Calculated properties

compound & system & method & remark & Hf 4f7/2 binding energy shift relative to the substrate peak [eV] \\
\hline
hydroxylated monoclinic HfO2(-111), with 2.3 terminal OH and 2.3 bridging OH per nm² & surface Hf atom (bonded to 6 O, and to N of the adsorbate; 1.8 Å below the adsorbate-free surface's top heavy atom; one of 2 alike) beside the adsorbed product of the step O-H* + HfCp(NMe2)3 → O-Hf(NMe2)3* + CpH, coverage 0.76 per nm² & HSE06 ΔSCF on r²SCAN+rVV10 geometries & its lab check passed, but had no case like this; the product may have lower forms; less sure for a transition metal in a compound & 0.00 \\